First-principles data

- SiI$_3$OCH(CH$_3$)$_2$(ads) on Si-terminated TiSi$_2$(111), C54 phase: RPBE//rev-vdW-DF2 (remark: the same calculation in rev-vdW-DF2 missed its lab check) adsorption energy (negative if bound) 0.42 eV, formation energy (against CH4(g), H2O(g), SiH4(g), HI(g) and H2(g)) 0.59 eV